Computed values

TiTaSbO6 [Cc] was studied in r2SCAN+U, where its density equals 6.68 g/cm³ and its energy above competing phases equals 9 meV/atom. CaLaN4 [C2] was studied in r2SCAN+rVV10, where its theoretical band gap equals 0.00 eV. The (12-1) surface of Cu8TiSn3S12 [P1] was studied in r2SCAN (remark: may be polar), where its surface energy equals 0.41 J/m². Sn3Mo15Se19 [P21/m] was studied in r2SCAN, where its shear modulus equals 26 GPa and its Young's modulus equals 64 GPa. Within r2SCAN, a (102) slab of Co2ZnSi [P4/mmm] is found to have a surface energy of 1.86 J/m². Within r2SCAN, a (11-20) slab of Zr2MnFe3 [R-3m] is found to have a surface energy of 2.38 J/m². Within HSE06, GeSi7 [P-43m] is found to have a theoretical least direct gap of 0.95 eV and a theoretical band gap with spin-orbit coupling of 0.92 eV. Cd3(AsO4)(BO3) [Pna21] was studied in DD-r2SCANH with spin-orbit coupling, where its excess of the least direct gap over the band gap by DD-r2SCANH equals 0.23 eV.